First-principles data

LiCa₅ (P-1) by hybrid DFT (HSE06) → volume per atom 40.5 Å³/atom
Pt₂SmGe₂ (P4/nmm) by DFT-PBEsol → volume per atom 18.7 Å³/atom
Ga₂Cu₃Mg (10-10) (P6₃/mmc), 10.8 Å thick film by hybrid DFT (HSE06) → electronic DOS in a window of about ±0.2 eV centered on the Fermi energy 0.229 states/eV per atom
InZn₇Ca₂ (C222), Cd at the Zn position (CdZn) (site 3 of 5), on 1 of 21 sublattice sites by HSE12s → electronic DOS in a window of about ±0.4 eV centered on the Fermi energy 0.367 states/eV per atom